Computed values

Q: What does r²SCAN give for the (100) surface plane of orthorhombic Y3Ir (space group Pnma, no. 62) (terminated by 2 Y over Ir)?
A: The direction-averaged surface stress (tensile positive) is 1.2 N/m.

Q: What does r²SCAN with HSE06 band edges give for a magnesium vacancy (V_{Mg}) in tetragonal Mg2B24C (space group P-4n2, no. 118) (crystallographic site 2c, frac. coords. [0, 0.5, 0.25]) (remark: further charges may be stable)?
A: The charge-state transition level (−1/−2) referenced to the VBM is 0.21 eV and the charge-state transition level (−1/−2) under the CBM is 3.18 eV.

Task: estimate the r²SCAN with HSE06 band edges result for interstitial lanthanum (La_{i}) in monoclinic LaTa3O9 (space group C2/m, no. 12) (optimal growth conditions for forming the defect) (remark: further charges may be stable; Its formation energy is below zero at every Fermi level, so either the crystal takes up this defect in bulk, or a competing phase that would limit it isn't listed).
Answer: defect formation energy E^f for a mid-gap Fermi level -6.47 eV

Task: estimate the HSE06 result for Sn on Sb's site in TbPtSb (space group F-43m) (remark: 4f levels left out).
Answer: acceptor ionization energy (0/−1) 0.01 eV and charge-state transition level (0/−1) under the CBM 0.80 eV

Task: estimate the HSE06 on a learned potential's paths result for migration of the aluminum vacancy in α-Al4SiC4 (ion charge: 3, path: the easiest).
Answer: activation barrier for hopping 1.32 eV

Q: What does r²SCAN+rVV10 with HSE06 band edges give for a cesium vacancy (V_{Cs}) in hexagonal Cs2Ni3S4 (space group P6_3/mmc, no. 194)?
A: The unpaired electron count at charge +1 is 0.00, the unpaired electron count at charge 0 is 1 and the unpaired electron count at charge -1 is 0.00.

Q: What does r²SCAN with HSE06 band edges give for a copper-for-zinc substitution (Cu_{Zn}) in zinc oxide (ZnO) (optimal growth conditions for forming the defect)?
A: The ΔE_f(q = 0) with the Fermi energy at the VBM is 0.87 eV and the ΔE_f(q = -1) with the Fermi energy at the VBM is 3.40 eV.

Q: What does r²SCAN give for the (110) surface plane of tetragonal rubidium tetraperoxotantalate (Rb3Ta(O2)4) (space group I-42m, no. 121) (terminated by half a plane of Rb over O, from the bulk band edges)?
A: The electron affinity χ is 0.1 eV.

Q: What does r²SCAN+rVV10 with HSE06 band edges give for Sb vacancy in Al2BiSb (space group I-42d) (in the growth that favours it most)?
A: The defect formation energy E^f for a mid-gap Fermi level is 2.83 eV.

Q: What does r²SCAN with HSE06 band edges give for a sulfur-on-tellurium antisite (S_{Te}) in monoclinic Zn3TeS2 (space group Cc, no. 9) (optimal growth conditions for forming the defect)?
A: The defect formation energy E^f for a mid-gap Fermi level is 0.09 eV.

Q: What does r²SCAN give for the (20-1) surface plane of monoclinic Ga4SnO8 (space group C2/m, no. 12) (terminated by O over Ga)?
A: The energy of occupied surface states above the valence band maximum is 0.94 eV and the direction-averaged surface stress (tensile positive) is 1.6 N/m.

Q: What does r²SCAN with HSE06 band edges give for Ga on Y's site in Y4Ga2O9 (space group P21/c) (site 4e at 0.27 0.1 0.8) (remark: further charges may be stable)?
A: The zero-phonon line (ZPL) for electron capture at q = +1 is 4.23 eV, the lattice reorganization energy λ (e⁻ capture, initial q = +1) is 1.40 eV, the ⟨ħω⟩ (e⁻ capture, initial q = +1) is 47 meV, the lower bound on the electron–phonon coupling strength (Huang–Rhys S) for electron capture at defect charge +1 is 30.0, the classical barrier for electron capture by multiphonon emission at a center of charge +1 is 1.43 eV and the PL peak position for radiative electron capture by the +1 charge state is 2.83 eV.

Task: estimate the r²SCAN with HSE06 band edges result for Te on Sb's site in MgSb2O4 (space group P42/mbc).
Answer: unpaired electron count at charge +1 0.00, unpaired electron count at charge 0 1, unpaired electron count at charge -1 0.00 and unpaired electron count at charge -3 0.00

Task: estimate the HSE06 result for the (20-1) surface plane of monoclinic Sr2GeF8 (space group C2/m, no. 12) (terminated by F over F and Sr, from the bulk band edges).
Answer: electron affinity χ 3.0 eV

Q: What does r²SCAN give for dilute-limit Bi incorporation in hexagonal YbAuIn (space group P-62m, no. 189) (remark: it replaces Au; with a chemical potential of -1.16 eV for the replaced atom)?
A: The impurity solution energy relative to its pure element is -0.62 eV.

Task: estimate the HSE06 result for the (111) surface of C9H7BrCuN3O2 (space group P-1) (ending in OH2 (out of C4O2H4) over C4OH2 (out of C4O2H4) and CuC4N2H, from the bulk band edges).
Answer: VBM depth below vacuum 5.3 eV